compound; space group; method; electron-phonon resistivity at 300 K [μΩ cm]
GdNi2B2C; I4/mmm; PBEsol; 23.0
LaRhSn; P-62m; PBEsol + SOC; 100.0
Fe6Si2B; P-62m; PBEsol; 27.0